Simulation summary

r2SCAN+rVV10 predicts that Al<sub>0.75</sub>Sc<sub>0.25</sub>N:Zn,Ti (8.33 and 8.33 cat%, respectively), layered hexagonal structure with the layers fixed flat (stress-free, one quasi-random Al28Sc12Ti4Zn4N48 cell) (remark: not checked against measurements) has an energy relative to the wurtzite-type (B4) structure of 73.7 meV per formula unit.
r²SCAN predicts that GaN:Zn,Ge (12.5 and 12.5 cat%, respectively), layered hexagonal structure with the layers fixed flat (stress-free, one quasi-random Ga36Zn6Ge6N48 cell) (remark: not checked against measurements) has an energy relative to the wurtzite-type (B4) structure of 457.8 meV per formula unit.
r2SCAN+rVV10 gives the zinc-blende phase of Al<sub>0.67</sub>Sc<sub>0.33</sub>N in which zinc substitutes for 4.17% of the cations and oxygen for 4.17% of the anions (stress-free, one quasi-random Al30Sc16Zn2N46O2 cell) (remark: not checked against measurements) an energy relative to the wurtzite-type (B4) structure of 104.8 meV per formula unit.
r2SCAN+rVV10 gives GaN:Be,Ge (8.33 and 8.33 cat%, respectively), layered hexagonal structure with the layers fixed flat (stress-free, one quasi-random Ga40Be4Ge4N48 cell) (remark: not checked against measurements) an energy relative to the wurtzite-type (B4) structure of 453.4 meV per formula unit.